With r2SCAN+rVV10, we obtain for BaBi2 (P21/m) a calculated density of 8.22 g cm⁻³, an energy relative to the most stable decomposition products of -19 meV atom⁻¹, a cohesive energy E_c of 3.26 eV atom⁻¹ and a density of states at the Fermi level of 0.12 per eV per atom.

Calculations on Cs3AuO (P63/mmc) with r2SCAN+rVV10 yield a calculated density of 5.71 g cm⁻³, an energy relative to the most stable decomposition products of -16 meV atom⁻¹ and a cohesive energy E_c of 2.67 eV atom⁻¹.